DFT results

Formula	Space group	Theory	Result	experiment
VWO5	P212121	r2SCAN+U	ρ 4.67 g/cc	-
Zr4Ni4Sn3Sb	P-43m, no. 215	r2SCAN meta-GGA	ρ 7.84 g/cc; energy relative to the most stable decomposition products -9 meV per atom; energy of cohesion 5.23 eV/atom; electronic density of states at the Fermi level N(EF) 0.27 per eV per atom	-
CaY8Bi7Te24	R3m	r2SCAN meta-GGA	ρ 6.02 g/cc; energy relative to the most stable decomposition products 67 meV per atom; energy of cohesion 3.63 eV/atom; electronic density of states at the Fermi level N(EF) 0.30 per eV per atom	-
GeTa4Mo4Se15	Cm, no. 8	r2SCAN meta-GGA	ρ 7.24 g/cc; energy relative to the most stable decomposition products 74 meV per atom; energy of cohesion 4.74 eV/atom; electronic density of states at the Fermi level N(EF) 0.16 per eV per atom	-
Lu2S3	Fddd, no. 70	r2SCAN+rVV10	ρ 6.27 g/cc; energy of cohesion 6.02 eV/atom	Lu2S3 (rhombohedral, R-3c): density = 6.26 g/cm³ (298 K)
Y4V3SiO16	Cm, no. 8	r2SCAN+U	ρ 4.17 g/cc; energy relative to the most stable decomposition products 48 meV per atom; electronic density of states at the Fermi level N(EF) 0.07 per eV per atom	-
MnCu4Sn	F-43m, no. 216	r2SCAN meta-GGA	ρ 8.56 g/cc; energy relative to the most stable decomposition products 5 meV per atom; energy of cohesion 3.72 eV/atom; electronic density of states at the Fermi level N(EF) 0.15 per eV per atom	-
Pt2Ti5N4	P-3m1	DFT-LDA	ρ 9.66 g/cc; energy relative to the most stable decomposition products 71 meV per atom; electronic density of states at the Fermi level N(EF) 0.58 per eV per atom	-
Hf3NbSi4As4	C2/m	r2SCAN meta-GGA	ρ 8.34 g/cc; energy relative to the most stable decomposition products 12 meV per atom; energy of cohesion 5.36 eV/atom; electronic density of states at the Fermi level N(EF) 0.28 per eV per atom	-
rock-salt InSe	Fm-3m	r2SCAN+rVV10	ρ 6.50 g/cc; energy relative to the most stable decomposition products 98 meV per atom; energy of cohesion 3.23 eV/atom; electronic density of states at the Fermi level N(EF) 0.50 per eV per atom	InSe (rhombohedral, R3m): density = 5.53 g/cm³
Mg2Cd2TeSe3	C2	r2SCAN+rVV10	ρ 4.61 g/cc; energy relative to the most stable decomposition products 49 meV per atom; energy of cohesion 3.11 eV/atom	-
Gd2MoO6	I41/acd, no. 142	r2SCAN meta-GGA	ρ 7.00 g/cc; energy relative to the most stable decomposition products 9 meV per atom; energy of cohesion 6.55 eV/atom	-
Sr12CoMo11O48	C2, no. 5	r2SCAN+U	ρ 4.64 g/cc; energy relative to the most stable decomposition products 31 meV per atom	-
Sr7NiSn8O24	Pm, no. 6	r2SCANh	ρ 6.35 g/cc; energy relative to the most stable decomposition products 51 meV per atom	-
CsSm2CuSe4	Cmcm, no. 63	r2SCAN+rVV10	ρ 6.02 g/cc; energy relative to the most stable decomposition products -17 meV per atom	-
TiNi6Pt4ZnAl8	P4/mmm, no. 123	r2SCAN meta-GGA	ρ 9.44 g/cc; energy relative to the most stable decomposition products 36 meV per atom; energy of cohesion 5.05 eV/atom; electronic density of states at the Fermi level N(EF) 0.40 per eV per atom	-
Hf26Nb2Mo4C19N13	Pmmm	r2SCAN meta-GGA	ρ 12.31 g/cc; energy relative to the most stable decomposition products 35 meV per atom; energy of cohesion 7.67 eV/atom; electronic density of states at the Fermi level N(EF) 0.23 per eV per atom	-
Na2Si25C24H15I	P1, no. 1	r2SCAN meta-GGA	ρ 2.38 g/cc; energy relative to the most stable decomposition products 44 meV per atom; energy of cohesion 5.30 eV/atom	-
KDySe2	R-3m, no. 166	HSE06 hybrid DFT	ρ 5.13 g/cc; energy relative to the most stable decomposition products -181 meV per atom	-
Mo2Co2BeSi	Cmcm, no. 63	r2SCAN meta-GGA	ρ 8.27 g/cc; energy relative to the most stable decomposition products 13 meV per atom; energy of cohesion 5.18 eV/atom; electronic density of states at the Fermi level N(EF) 0.58 per eV per atom	-
Mg5BeAl8Si6C15	Cmcm, no. 63	DFT-LDA	ρ 3.15 g/cc	-
AuBi	Cmcm	r2SCAN meta-GGA	ρ 13.86 g/cc; energy relative to the most stable decomposition products 12 meV per atom; energy of cohesion 2.85 eV/atom; electronic density of states at the Fermi level N(EF) 0.42 per eV per atom	-
Si9O17	Immm, no. 71	r2SCAN meta-GGA	ρ 1.87 g/cc; energy relative to the most stable decomposition products 45 meV per atom; energy of cohesion 6.39 eV/atom	-
Tb6NiBr10	P-1	r2SCAN+rVV10	ρ 5.81 g/cc; energy relative to the most stable decomposition products -15 meV per atom	-